Computed values

crystal, space group, case, functional, result, expt.
ruthenium (Ru), -, "(10-10) surface, 4.6 Å film", DFT-PBEsol, work function φ 4.97 eV, "work function = 4.6 eV (single crystal, (10-10) face, recommended from several methods)"
TiRuO4, "P-42_1m, no. 113", -, MACE-MPA-0 (machine-learned potential), bulk modulus B_0 210 GPa, -
tetradymite-type Bi2Te2Se, -, "nanosheet, 3 layers", HSEsol, ionization potential 5.54 eV, -
ordered Ge1.5Si1.5N4, "Pm, no. 6", "neutral missing germanium atom (site 3 of 3), 28-atom cell", RPBE, calculated widest band gap in the vicinity of the Fermi level 2.515 eV; calculated energy separation between the highest filled and lowest empty states 0.000 eV, -
ZrTiN2, R-3m, -, DFT-PBE, lattice parameter along the a axis 3.137 Å; lattice constant c 15.30 Å; ρ 6.380 g/cm^3; average nearest-neighbour interatomic distance 2.192 Å; minimum atomic pair distance r_min 2.168 Å, -
ordered PbMo0.5W0.5O4, "I-4, no. 82", "neutral missing oxygen atom (next to 1 W), 24-atom cell", HSE06@PBE, calculated widest band gap in the vicinity of the Fermi level 1.971 eV; calculated energy separation between the highest filled and lowest empty states 1.925 eV, -
Mn3Sn, "P6_3/mmc, no. 194", "(0001) surface, 4.2 Å film", DFT-r2SCAN, total magnetic moment per atom 2.69 μ_B/atom, -
aluminum antimonide (AlSb), -, "(110) surface, 4.4 Å film", DFT-PBE, average nearest-neighbour interatomic distance 2.642 Å; film thickness measured between the outermost atomic centers 2.766 Å; minimum atomic pair distance r_min 2.642 Å, -
Hf4AgZnGa6, C2/m, -, DFT-PBEsol, ρ 10.86 g/cm^3; average nearest-neighbour interatomic distance 2.724 Å; lattice parameter along the a axis 8.925 Å; cell length b 5.239 Å; lattice constant c 9.075 Å; conventional-cell β 109.8 deg, -
α-tin monoxide, -, "phosphorus incorporated on the oxygen sublattice, 1 in 16", revPBE+D3(BJ), density of states N(E) averaged over approximately E_F ± 0.4 eV 0.127 states/eV per atom, -
GeHf5N8, Pm, -, DFT-PBEsol, lattice parameter along the a axis 7.975 Å; cell length b 3.470 Å; lattice constant c 8.479 Å, -
ordered Ta1.5Nb1.5W, "Pmmm, no. 47", -, DFT-r2SCAN, density of states N(E) averaged over approximately E_F ± 0.4 eV 1.055 states/eV per atom; formation energy referenced to the Pmmm phases of Ta3W5 and Ta3Nb5 17.77 meV atom⁻¹, -